Mg1 Ru1 Sc1 in Cmcm, recoil-free γ-ray resonance absorption by ruthenium-99
functional: r²SCAN
Ru isomer shift δ (vs. Ru metal): -0.22 mm/s
quadrupolar coupling constant at the Ru nucleus: 0.44 mm/s
electric field gradient Vzz at Ru: 5.64 ×10²¹ V/m²
Ru quadrupolar asymmetry parameter ηQ: 0.46

Co3 La2 Ru1 Si4 in P4̄m2, recoil-free γ-ray resonance absorption by ruthenium-99
functional: r²SCAN
Ru isomer shift δ (vs. Ru metal): -0.19 mm/s
quadrupolar coupling constant at the Ru nucleus: 0.16 mm/s
electric field gradient Vzz at Ru: 2.10 ×10²¹ V/m²
Ru quadrupolar asymmetry parameter ηQ: 0.00

Al1 Ru1 Sc2 in P4/mmm, recoil-free γ-ray resonance absorption by ruthenium-99
functional: r²SCAN
Ru isomer shift δ (vs. Ru metal): -0.06 mm/s
quadrupolar coupling constant at the Ru nucleus: 0.31 mm/s
electric field gradient Vzz at Ru: 4.06 ×10²¹ V/m²
Ru quadrupolar asymmetry parameter ηQ: 0.00

Ta2Nb10RuAu3 in Pmmm, 99Ru Mössbauer spectrum
functional: r²SCAN
Ru isomer shift δ (vs. Ru metal): 0.12 mm/s
quadrupolar coupling constant at the Ru nucleus: 0.04 mm/s
electric field gradient Vzz at Ru: 0.50 ×10²¹ V/m²
Ru quadrupolar asymmetry parameter ηQ: 0.03

O5 Rb4 Ru1 in C2, recoil-free γ-ray resonance absorption by ruthenium-99
functional: r²SCAN
Ru isomer shift δ (vs. Ru metal): 0.37 mm/s
quadrupolar coupling constant at the Ru nucleus: -2.02 mm/s
electric field gradient Vzz at Ru: -26.1 ×10²¹ V/m²
Ru quadrupolar asymmetry parameter ηQ: 0.28

Co5 Ru1 Zr6 in Cmmm, recoil-free γ-ray resonance absorption by ruthenium-99
functional: r²SCAN
Ru isomer shift δ (vs. Ru metal): 0.19 mm/s
quadrupolar coupling constant at the Ru nucleus: -0.08 mm/s
electric field gradient Vzz at Ru: -1.06 ×10²¹ V/m²
Ru quadrupolar asymmetry parameter ηQ: 0.00

Gd5Ru2 in C2/c, 99Ru Mössbauer spectrum
functional: r²SCAN
Ru isomer shift δ (vs. Ru metal): 0.28 mm/s
quadrupolar coupling constant at the Ru nucleus: 0.42 mm/s
electric field gradient Vzz at Ru: 5.41 ×10²¹ V/m²
Ru quadrupolar asymmetry parameter ηQ: 0.94

Co1 Ga4 Ru2 Y1 in R3̄m, recoil-free γ-ray resonance absorption by ruthenium-99
functional: r²SCAN
Ru isomer shift δ (vs. Ru metal): -0.41 mm/s
quadrupolar coupling constant at the Ru nucleus: -0.02 mm/s

Ge1 La5 Ru2 in I4/mcm, recoil-free γ-ray resonance absorption by ruthenium-99
functional: r²SCAN
Ru isomer shift δ (vs. Ru metal): 0.19 mm/s
quadrupolar coupling constant at the Ru nucleus: -0.37 mm/s
electric field gradient Vzz at Ru: -4.78 ×10²¹ V/m²
Ru quadrupolar asymmetry parameter ηQ: 0.23

VRuIrZn in F-43m, 99Ru Mössbauer spectrum
functional: r²SCAN
Ru isomer shift δ (vs. Ru metal): -0.32 mm/s
quadrupolar coupling constant at the Ru nucleus: 0.00 mm/s

Hf2 Ru1 V2 in I4/mmm, recoil-free γ-ray resonance absorption by ruthenium-99
functional: r²SCAN
Ru isomer shift δ (vs. Ru metal): -0.06 mm/s
quadrupolar coupling constant at the Ru nucleus: -0.19 mm/s
electric field gradient Vzz at Ru: -2.43 ×10²¹ V/m²
Ru quadrupolar asymmetry parameter ηQ: 0.31

BaRuV2O8 in P-3, 99Ru Mössbauer spectrum
functional: r²SCAN
Ru isomer shift δ (vs. Ru metal): -0.18 mm/s
quadrupolar coupling constant at the Ru nucleus: 1.18 mm/s
electric field gradient Vzz at Ru: 15.2 ×10²¹ V/m²
Ru quadrupolar asymmetry parameter ηQ: 0.16

Ta2RuPtSn2 in I-42d, 99Ru Mössbauer spectrum
functional: r²SCAN
Ru isomer shift δ (vs. Ru metal): -0.05 mm/s
quadrupolar coupling constant at the Ru nucleus: 0.08 mm/s
electric field gradient Vzz at Ru: 1.04 ×10²¹ V/m²
Ru quadrupolar asymmetry parameter ηQ: 0.00

Na3RuBr7 in Cm, 99Ru Mössbauer spectrum
functional: r2SCAN+rVV10
Ru isomer shift δ (vs. Ru metal): -0.48 mm/s
quadrupolar coupling constant at the Ru nucleus: 1.47 mm/s
electric field gradient Vzz at Ru: 18.9 ×10²¹ V/m²
Ru quadrupolar asymmetry parameter ηQ: 0.22

Pt2 Rh1 Ru1 in P4mm, recoil-free γ-ray resonance absorption by ruthenium-99
functional: r²SCAN
Ru isomer shift δ (vs. Ru metal): -0.12 mm/s
quadrupolar coupling constant at the Ru nucleus: -0.14 mm/s
electric field gradient Vzz at Ru: -1.85 ×10²¹ V/m²
Ru quadrupolar asymmetry parameter ηQ: 0.00

Ru1 Sc1 Ti2 in Immm, recoil-free γ-ray resonance absorption by ruthenium-99
functional: r²SCAN
Ru isomer shift δ (vs. Ru metal): 0.14 mm/s
quadrupolar coupling constant at the Ru nucleus: 0.51 mm/s
electric field gradient Vzz at Ru: 6.52 ×10²¹ V/m²
Ru quadrupolar asymmetry parameter ηQ: 0.17

In2 Ru1 Y1 in Cmcm, recoil-free γ-ray resonance absorption by ruthenium-99
functional: r²SCAN
Ru isomer shift δ (vs. Ru metal): -0.36 mm/s
quadrupolar coupling constant at the Ru nucleus: -0.55 mm/s
electric field gradient Vzz at Ru: -7.10 ×10²¹ V/m²
Ru quadrupolar asymmetry parameter ηQ: 0.54

Pa1 Ru3 in Pm3̄m, recoil-free γ-ray resonance absorption by ruthenium-99
functional: r²SCAN
Ru isomer shift δ (vs. Ru metal): -0.05 mm/s
quadrupolar coupling constant at the Ru nucleus: -0.74 mm/s
electric field gradient Vzz at Ru: -9.56 ×10²¹ V/m²
Ru quadrupolar asymmetry parameter ηQ: 0.00

Mg1 Rh1 Ru1 V1 in F4̄3m, recoil-free γ-ray resonance absorption by ruthenium-99
functional: r²SCAN
Ru isomer shift δ (vs. Ru metal): -0.17 mm/s
quadrupolar coupling constant at the Ru nucleus: 0.00 mm/s

Al1 Ru3 Sc2 in P6₃/mmc, recoil-free γ-ray resonance absorption by ruthenium-99
functional: r²SCAN
Ru isomer shift δ (vs. Ru metal): 0.08 mm/s
quadrupolar coupling constant at the Ru nucleus: -0.51 mm/s
electric field gradient Vzz at Ru: -6.59 ×10²¹ V/m²
Ru quadrupolar asymmetry parameter ηQ: 0.78

Pd5 Ru1 Sc6 in Cmmm, recoil-free γ-ray resonance absorption by ruthenium-99
functional: r²SCAN
Ru isomer shift δ (vs. Ru metal): 0.07 mm/s
quadrupolar coupling constant at the Ru nucleus: 0.07 mm/s
electric field gradient Vzz at Ru: 0.86 ×10²¹ V/m²
Ru quadrupolar asymmetry parameter ηQ: 0.21

Hf1 Nb1 Ru2 in P4/mmm, recoil-free γ-ray resonance absorption by ruthenium-99
functional: r²SCAN
Ru isomer shift δ (vs. Ru metal): -0.04 mm/s
quadrupolar coupling constant at the Ru nucleus: 0.14 mm/s
electric field gradient Vzz at Ru: 1.75 ×10²¹ V/m²
Ru quadrupolar asymmetry parameter ηQ: 0.00

Ga4 La3 Ru4 in I4̄3m, recoil-free γ-ray resonance absorption by ruthenium-99
functional: r²SCAN
Ru isomer shift δ (vs. Ru metal): -0.25 mm/s
quadrupolar coupling constant at the Ru nucleus: -0.43 mm/s
electric field gradient Vzz at Ru: -5.52 ×10²¹ V/m²
Ru quadrupolar asymmetry parameter ηQ: 0.00

Co1 Ru1 Sn1 Zn1 in F4̄3m, recoil-free γ-ray resonance absorption by ruthenium-99
functional: r²SCAN
Ru isomer shift δ (vs. Ru metal): -0.59 mm/s
quadrupolar coupling constant at the Ru nucleus: 0.00 mm/s
electric field gradient Vzz at Ru: -0.029 ×10²¹ V/m²
Ru quadrupolar asymmetry parameter ηQ: 0.00

Ni1 Ru1 Y3 in Pmmn, recoil-free γ-ray resonance absorption by ruthenium-99
functional: r²SCAN
Ru isomer shift δ (vs. Ru metal): 0.15 mm/s
quadrupolar coupling constant at the Ru nucleus: 0.48 mm/s
electric field gradient Vzz at Ru: 6.21 ×10²¹ V/m²
Ru quadrupolar asymmetry parameter ηQ: 0.47

Ge2 La5 Ru1 in Pbam, recoil-free γ-ray resonance absorption by ruthenium-99
functional: r²SCAN
Ru isomer shift δ (vs. Ru metal): 0.30 mm/s
quadrupolar coupling constant at the Ru nucleus: 1.07 mm/s
electric field gradient Vzz at Ru: 13.8 ×10²¹ V/m²
Ru quadrupolar asymmetry parameter ηQ: 0.60

Mn1 Ru1 Si2 in Pmma, recoil-free γ-ray resonance absorption by ruthenium-99
functional: r²SCAN
Ru isomer shift δ (vs. Ru metal): -0.38 mm/s
quadrupolar coupling constant at the Ru nucleus: -0.04 mm/s
electric field gradient Vzz at Ru: -0.52 ×10²¹ V/m²
Ru quadrupolar asymmetry parameter ηQ: 0.36

Al8 Rh2 Ru1 in Immm, recoil-free γ-ray resonance absorption by ruthenium-99
functional: r²SCAN
Ru isomer shift δ (vs. Ru metal): -0.47 mm/s
quadrupolar coupling constant at the Ru nucleus: -0.40 mm/s
electric field gradient Vzz at Ru: -5.20 ×10²¹ V/m²
Ru quadrupolar asymmetry parameter ηQ: 0.35

Co1 Ru1 Sc1 Ta1 in P4mm, recoil-free γ-ray resonance absorption by ruthenium-99
functional: r²SCAN
Ru isomer shift δ (vs. Ru metal): 0.01 mm/s
quadrupolar coupling constant at the Ru nucleus: 0.13 mm/s
electric field gradient Vzz at Ru: 1.62 ×10²¹ V/m²
Ru quadrupolar asymmetry parameter ηQ: 0.00

Pd1 Pt2 Ru1 in P4/mmm, recoil-free γ-ray resonance absorption by ruthenium-99
functional: r²SCAN
Ru isomer shift δ (vs. Ru metal): -0.24 mm/s
quadrupolar coupling constant at the Ru nucleus: -0.09 mm/s
electric field gradient Vzz at Ru: -1.18 ×10²¹ V/m²
Ru quadrupolar asymmetry parameter ηQ: 0.00

Ge2 Nd1 Ru2 in I4/mmm, recoil-free γ-ray resonance absorption by ruthenium-99
functional: r²SCAN
Ru isomer shift δ (vs. Ru metal): -0.46 mm/s
quadrupolar coupling constant at the Ru nucleus: 0.33 mm/s
electric field gradient Vzz at Ru: 4.28 ×10²¹ V/m²
Ru quadrupolar asymmetry parameter ηQ: 0.00

Al3 Ge2 La3 Ru1 in P6̄2m, recoil-free γ-ray resonance absorption by ruthenium-99
functional: r²SCAN
Ru isomer shift δ (vs. Ru metal): -0.21 mm/s
quadrupolar coupling constant at the Ru nucleus: -0.33 mm/s
electric field gradient Vzz at Ru: -4.29 ×10²¹ V/m²
Ru quadrupolar asymmetry parameter ηQ: 0.00